Calculations on the band of the bend of OH bonded to Si (mixed with the Si-O stretch of OH bonded to Si; motion of the slab's own bonds; the lower in wavenumber of 2 such; one mode per cell) at the reacting site before the step Hf-O-H* + SiMe3(NMe2) → Hf-O-SiMe3* + HNMe2 (earlier: HfCl4 binds at O-H and loses Cl as HCl, then H2O replaces the grafted group's Cl with OH, releasing HCl (three times)) on (101)-oriented alpha-cristobalite SiO2 with 4.9 Q3 Si-OH surface sites per nm² (cell area 1.6 nm²) with rev-vdW-DF2 (remark: not checked against measurements) yield an infrared intensity (per cell, field normal to the surface) of 6.4 km/mol. Calculations on diffusion of the interstitial C along the coincidence interface of Al3Sc(111) with two sheets of graphene (cell matching 3:16, misorientation 30°, strain on graphene 1.8%/1.8%) with r2SCAN+rVV10 (remark: the same calculation in r2SCAN missed its lab check; an idealized interface) yield a segregation energy from the same defect in bulk Al3Sc (negative if bound) of -0.64 eV. Calculations on an In atom (bonded to 6 O and 1 H; to 6 O without the defect; 2.27 Å from the defect) at interstitial H (charge -1; as H on metal; nearest metals In at 1.8 Å, In at 2.3 Å, Ga at 2.5 Å, In at 3.2 Å and Ga at 3.5 Å) in amorphous In-Ga oxide (In:Ga = 2:1) with HSE06 on r2SCAN geometries (remark: such values missed their lab check, which had only other elements; a learned potential made the glass; usually not the lowest form at this charge) yield a quadrupole coupling C_Q of ¹¹⁵In of 211 MHz. Calculations on CH3CH2I* → CH2CH2I* + H* on Cp-precovered Mo(110) (2.3 Cp/nm²) (surface cell area 1.75 nm²) with r2SCAN+rVV10//rev-vdW-DF2 (remark: the same calculation in rev-vdW-DF2 missed its lab check on clean surfaces' barriers; any barrier to entering the layer is left out; the saddle is mainly another motion than the bond's breaking; further bonds break past the saddle) yield an energy of the transition state relative to the gas-phase reactant of -1.25 eV.